Simulation summary

Calculations on BaAuIn2Ge (I4mm) with DFT (PBEsol) yield an in-plane ρ0 × λ (⊥ c) of 16.78 10⁻¹⁶ Ω m², a product of resistivity and electron mean free path along the c direction of 40.63 10⁻¹⁶ Ω m², a Poisson's ratio νH in the Hill approximation of 0.312, an isotropic aggregate VP of 3.304 km/s, an isotropic aggregate VS of 1.727 km/s and a Debye characteristic temperature from elastic data of 196.3 K.
Calculations on IrAu3 (I4/mmm) (on the lattice of IrPt3) with DFT (PBEsol) yield an in-plane ρ0 × λ (⊥ c) of 7.902 10⁻¹⁶ Ω m² and a product of resistivity and electron mean free path along the c direction of 10.26 10⁻¹⁶ Ω m².
Calculations on VMo2 (I4/mmm) with DFT (PBEsol) yield an in-plane ρ0 × λ (⊥ c) of 7.202 10⁻¹⁶ Ω m² and a product of resistivity and electron mean free path along the c direction of 7.354 10⁻¹⁶ Ω m².
With DFT (PBEsol), we obtain for AsBa4P (P4/mmm, #123) an in-plane ρ0 × λ (⊥ c) of 25.71 10⁻¹⁶ Ω m², a product of resistivity and electron mean free path along the c direction of 28.33 10⁻¹⁶ Ω m², a Poisson's ratio νH in the Hill approximation of 0.349, an isotropic aggregate VP of 3.016 km/s, an isotropic aggregate VS of 1.453 km/s and a Debye characteristic temperature from elastic data of 145.9 K.
With DFT (r2SCAN), we obtain for Ni2CuAl (P4/mmm) an in-plane ρ0 × λ (⊥ c) of 23.12 10⁻¹⁶ Ω m² and a product of resistivity and electron mean free path along the c direction of 12.67 10⁻¹⁶ Ω m².
Calculations on CaGe3Ir (I4mm, #107) with DFT (PBEsol) yield an in-plane ρ0 × λ (⊥ c) of 23.56 10⁻¹⁶ Ω m², a product of resistivity and electron mean free path along the c direction of 13.61 10⁻¹⁶ Ω m², a Poisson's ratio νH in the Hill approximation of 0.336, an isotropic aggregate VP of 4.353 km/s, an isotropic aggregate VS of 2.163 km/s and a Debye characteristic temperature from elastic data of 269.8 K.
With DFT (r2SCAN), we obtain for MoTa2W (P4/mmm, #123) an in-plane ρ0 × λ (⊥ c) of 6.599 10⁻¹⁶ Ω m² and a product of resistivity and electron mean free path along the c direction of 7.022 10⁻¹⁶ Ω m².
Calculations on WC-type MoP ((0001)-plane biaxial strain: +1%) with DFT (r2SCAN) yield an in-plane ρ0 × λ (⊥ c) of 13.05 10⁻¹⁶ Ω m², a product of resistivity and electron mean free path along the c direction of 9.313 10⁻¹⁶ Ω m², a strain energy Es of 3.590 meV per atom and a half-trace of the in-plane stress tensor (compression negative) of 3.863 GPa.
Calculations on Pd (Fm-3m, #225) ((111)-plane biaxial strain: -0.75%) with optB86b-vdW yield an in-plane ρ0 × λ (⊥ c) of 3.936 10⁻¹⁶ Ω m², a product of resistivity and electron mean free path along the c direction of 4.595 10⁻¹⁶ Ω m², a strain energy Es of 1.419 meV per atom and a half-trace of the in-plane stress tensor (compression negative) of -2.224 GPa.
Calculations on BRu (P63/mmc, #194) with DFT (PBEsol) yield an in-plane ρ0 × λ (⊥ c) of 8.771 10⁻¹⁶ Ω m² and a product of resistivity and electron mean free path along the c direction of 3.723 10⁻¹⁶ Ω m².
Calculations on CaCu3 (R-3m, #166) with DFT (r2SCAN) yield an in-plane ρ0 × λ (⊥ c) of 8.953 10⁻¹⁶ Ω m² and a product of resistivity and electron mean free path along the c direction of 23.48 10⁻¹⁶ Ω m².
With DFT (r2SCAN), we obtain for AgCd2Zr (P4/mmm, #123) an in-plane ρ0 × λ (⊥ c) of 8.590 10⁻¹⁶ Ω m² and a product of resistivity and electron mean free path along the c direction of 13.74 10⁻¹⁶ Ω m².
Calculations on MgPt2Si (I4/mmm, #139) (cell parameters taken from MgPt2Ga) with DFT (r2SCAN) yield an in-plane ρ0 × λ (⊥ c) of 11.67 10⁻¹⁶ Ω m² and a product of resistivity and electron mean free path along the c direction of 6.220 10⁻¹⁶ Ω m².
With DFT (r2SCAN), we obtain for InRuSc2 (P4/mmm, #123) an in-plane ρ0 × λ (⊥ c) of 23.27 10⁻¹⁶ Ω m² and a product of resistivity and electron mean free path along the c direction of 12.22 10⁻¹⁶ Ω m².
With DFT (r2SCAN), we obtain for PdAgN2 (R-3m) (on the lattice of PdAgO2) an in-plane ρ0 × λ (⊥ c) of 9.665 10⁻¹⁶ Ω m² and a product of resistivity and electron mean free path along the c direction of 11.17 10⁻¹⁶ Ω m².
With DFT (r2SCAN), we obtain for LaPd2Sn (R-3m, #166) an in-plane ρ0 × λ (⊥ c) of 10.07 10⁻¹⁶ Ω m² and a product of resistivity and electron mean free path along the c direction of 17.65 10⁻¹⁶ Ω m².